{"compound": "aqueous Si–Ge hydrolysis (cluster: SiH2(OH)-GeH3, model for: SiGe, reagent: H2O, assisting species: NH3)", "system": "3 additional explicit water molecules, 1 M etchant, associative mechanism", "method": "PBE0-D3(BJ)/SMD//B3LYP-D4", "remark": "this method missed its lab check; ωB97M-V's barriers for Ge and SiGe are far above those from measured etch rates", "Gibbs energy barrier at 25 °C (largest rise from the reactants or any minimum reached first) [kJ/mol]": 44.1, "log10 of the Eyring rate per bond in s⁻¹ (25 °C, 1 mol/L of etchant)": 5.1}
{"compound": "nitrided SiO2 on the polar faces of 4H-SiC", "system": "interstitial H (charge -1; 1.5 Å into the amorphous SiO2 from the interface at the Si face (0001) of 4H-SiC; nearest its centre are H at 0.0 Å, C at 1.1 Å and H at 1.7 Å) in a stack", "method": "PBEsol on HSE06 geometries", "remark": "atoms' shifts narrowly missed their lab check; one small model of the interface; includes a wider rearrangement of the stack; atoms move off their sites", "initial-state C 1s binding-energy shift caused by the defect (one atom 1.1 Å from the defect's centre) [eV]": -1.42, "initial-state Si 2p binding-energy shift caused by the defect (mean over 2 atoms 2.5 Å from the defect's centre) [eV]": -0.46, "initial-state O 1s binding-energy shift caused by the defect (one atom 2.5 Å from the defect's centre) [eV]": -0.50, "initial-state Si 2p binding-energy shift caused by the defect (one atom 2.7 Å from the defect's centre) [eV]": -1.81, "initial-state C 1s binding-energy shift caused by the defect (one atom 2.8 Å from the defect's centre) [eV]": 0.69, "initial-state Si 2p binding-energy shift caused by the defect (one atom 3.0 Å from the defect's centre) [eV]": -0.27}